Within r2SCAN, Lu3Co34Ga33 (space group P4/m, #83) is found to have a volume of 12 Å3/atom. Within r2SCAN, TiPd5Te (space group P4/mmm, #123) is found to have a compression modulus of 134 GPa. Within r2SCAN, Co2Ir3 (space group P63/mmc, #194) is found to have a formation energy from the elements of 0.0 eV/atom. Within r2SCAN, the (10-2) surface of Zr19Te20 (space group Pm) is found to have a surface energy γ of 0.9 J/m^2. In experiments on SnS (Pnma), the formation enthalpy is -100 kJ/mol (298 K). stannous sulfide (SnS) (space group P63mc, #186) was studied in r²SCAN+rVV10, where its formation energy from the elements equals -0.4 eV/atom. Hg3Te2Br2 (space group I213, #199) was studied in r²SCAN+rVV10 (remark: with most of the surface rearranged), where its surface energy weighted by Wulff facet area fractions equals 0.36 J/m^2, its ECS flatness equals 1, its Wulff shape elongation equals 1, its degree of sphericity of the equilibrium crystal habit equals 0.95 and its nanoparticle formation energy (size 5 nm) equals -0.320 eV/atom. Within r2SCAN, LiY2CuSe4 (space group Pmn21, #31) is found to have a ρ of 4.86 g/cm³, a decomposition energy (negative if stable) of 32 meV/atom and an atomisation energy per atom of 4.64 eV/atom. In the lab, Ta2O5 (phase not stated) shows a shear modulus of 58 GPa (effective C44 of textured sputtered film, surface acoustic waves) and a Young's modulus of 133 GPa (film, dual ion beam sputtered). Within r2SCAN, ditantalum pentoxide (Ta2O5) (space group I-4m2, #119) is found to have a modulus of rigidity (G) of 71 GPa and a modulus of elasticity in tension of 190 GPa. Bi2PtSe2 (space group P1, #1) was studied in r2SCAN, where its modulus of rigidity (G) equals 14 GPa and its modulus of elasticity in tension equals 38 GPa. Within r²SCAN+U, ZnMnTeO6 (space group P42nm, #102) is found to have a modulus of rigidity (G) of 100 GPa and a modulus of elasticity in tension of 258 GPa. Within r2SCAN, CsLi2ScO3 (space group Ama2, #40) is found to have a ρ of 3.80 g/cm³, a decomposition energy (negative if stable) of 97 meV/atom and an atomisation energy per atom of 4.78 eV/atom. Gd3Bi3Cd2TeO13 (space group C2/m, #12) was studied in HSE06, where its calculated E_g^dir equals 2.12 eV. Within r2SCAN, Zr11N12 (space group R-3m) is found to have a volume of 12 Å3/atom. NiInO3 (space group Pnma, #62) was studied in r2SCAN, where its volume equals 10 Å3/atom. Ta2In (space group P4/nmm, #129) was studied in r²SCAN+rVV10, where its volume equals 19 Å3/atom. MnIrTe (space group F-43m, #216) was studied in r2SCAN, where its volume equals 19 Å3/atom. Within r2SCAN, CeSc2In9(BO3)12 (space group P3, #143) is found to have a formation energy from the elements of -2.5 eV/atom. CsCuTe (space group P213) was studied in r²SCAN+rVV10, where its ρ equals 5.61 g/cm³ and its atomisation energy per atom equals 3.12 eV/atom. LiCo2Ni2 (space group I4/mmm) was studied in r2SCAN, where its formation energy from the elements equals 0.1 eV/atom. Within DD-r²SCANH with spin-orbit coupling, InGaF4 (space group Cc, #9) is found to have a DD-r²SCANH E_g(min. direct) − E_g(fundamental) of 0.00 eV. The (11-20) surface of ZrMo3O8 (space group P3m1) was studied in r2SCAN, where its surface energy γ equals 1.5 J/m^2. Ir3Sb2Te6 (space group R-3, #148) was studied in r2SCAN, where its modulus of rigidity (G) equals 42 GPa and its modulus of elasticity in tension equals 106 GPa. ThZrBi (space group C2/m) was studied in r²SCAN+rVV10, where its compression modulus equals 87 GPa. GeSi3C4 (space group Pmn21, #31) was studied in HSE06+D3, where its total magnetic moment per atom equals 0.0 μ_B/atom.